[r2SCAN+rVV10] pyridine adsorbed on GaAs(110), with one OH on each top Ga and one H on each top As, molecular adsorbate, areal density 0.74 nm⁻² (remark: not checked against measurements; the surface is metastable, as it has a lower form): adsorption energy (negative if bound) = -0.74 eV
[RPBE//rev-vdW-DF2] atomic Cl adsorbed on Si-terminated NbSi2(10-12) precovered with 13.7 O per nm², 1.53 nm² cell (remark: the same calculation in rev-vdW-DF2 missed its lab check on clean surfaces; the surface itself rearranges; the layer rearranges into a lower form than its reference; the layer has a lower arrangement that the search missed; may include a further rebuilding of the surface): adsorption energy E_ads (negative = bound) = -4.01 eV